Simulation summary

We ran GGA-PBEsol on the (11-20) NiIrSi4 surface (R-3m) (7.8 Å film) and found that its calculated band gap is 0.00 eV.
When MgLaAgIn (F-43m) is calculated with GGA-PBEsol (remark: without LO-TO splitting), the top optical phonon is 178 cm-1.